Compound, Symmetry, Functional, Remark, Result
Co5 Ni2 Pd1 Pt2, P4/mmm, PBEsol+DMFT, -, largest lasting moment of a d shell in the paramagnet 1.551 μB; largest instantaneous moment of a d shell 1.850 μB; mass enhancement of the quasiparticles 3.753
Bi3 Ga1 Sn1 Zn1, Imm2, HSE06, -, density of states within about 0.2 eV of the Fermi level 0.068 states/eV per atom
Fe3CoMnNi, P4mm, optB86b-vdW, -, density of states within about 0.2 eV of the Fermi level 1.391 states/eV per atom; spin polarisation near the Fermi level -24.94 %; largest spin moment on one atom 2.680 μB
Ag2 F3, P4/mmm, AM05, doubtful: it includes the strain energy of another functional's geometry, formation energy -0.9 eV/atom